First-principles data

- CuIrS2(100) (P2/m, no. 10), 11.8 Å thick layer: HSE06 hybrid DFT surface energy per unit area 0.8 J m-2
- In5Al3Sb8 (Cm, no. 8), Sb_i[0] center, pure-element reservoirs, 48-atom supercell: HSE06 hybrid DFT (remark: doubtful: it includes the strain energy of another functional's geometry) ΔEf 2.6 eV
- Ge3SnSi4 (Cm, no. 8): GFN1-xTB (tight binding) energy relative to the composition-weighted average of Ge3Si5 and Ge3Sn5 in their I-42m forms -25.12 meV per atom
- Ti4Co5Ag (P4/mmm), (110) surface, 4.2 Å film: r2SCAN meta-GGA E_vac − EF 4.1 eV